According to r²SCAN, Zr6GeBi2 in P-62m (P-62m order with 50% unlike pairs) has a DOS near E_F (about ±0.4 eV) of 0.602 states/eV per atom.
According to r²SCAN, Sc8Ru6CoRh in Cmmm (+4.5% uniaxial strain along [010], other dimensions held) has a computed VBM–CBM gap of 0.0 eV.
At the PET-OMat-S (machine-learned potential) level, tetragonal TaNbPd in P4/nmm shows a compression modulus of 180 GPa.
According to PET-OMat-S (machine-learned potential), Heusler VFe₂Al (+1% isotropic strain within the (001) plane) has a volume of 12 Å³/atom.